Computed values

When perovskite (SrTiO3)_8 containing 2 substitutional Zr at Ti positions (one quasi-random cell, stress-free, space group Cc, pseudocubic axes a ≤ b ≤ c, single domain at 0 K and fixed strain) is calculated with PBEsol (remark: the same calculation in r2SCAN+rVV10 missed its lab check; seems to include a switch that may be irreversible; the cell is polar, so this may be a frozen ferroelectric's response; omits the quantum motion that keeps real SrTiO3 non-polar), the permittivity between fields of ±1 MV/cm (along b) is 189, the polarization induced by 1 MV/cm (along b, in the stiffer sense) is 7.98 μC/cm², the energy density stored at 1 MV/cm (along b, in the stiffer sense) is 3.49 J/cm³, the polarization induced by 1 MV/cm (along b, in the softer sense) is 25.24 μC/cm² and the energy density stored at 1 MV/cm (along b, in the softer sense) is 3.55 J/cm³.
We ran r2SCAN+rVV10 with PBEsol's Born charges and ε∞ on perovskite SrTiO3 with 4 Ca for Sr in 8 formula units (one quasi-random cell, (001) film clamped to the lattice of SrRuO3, space group Pm, pseudocubic axes a ≤ b, single domain at 0 K and fixed strain) (remark: this method missed its lab check; the perovskite cell's tilts and polarity may come from its cation order; for one orientation of the dopants; the cell is polar, so this may be a frozen ferroelectric's response; omits the quantum motion that keeps real SrTiO3 non-polar) and found that its permittivity between fields of ±1 MV/cm (normal to the film) is 92.7, its polarization induced by 1 MV/cm (normal to the film) is 8.12 μC/cm² and its energy density stored at 1 MV/cm (normal to the film) is 4.04 J/cm³.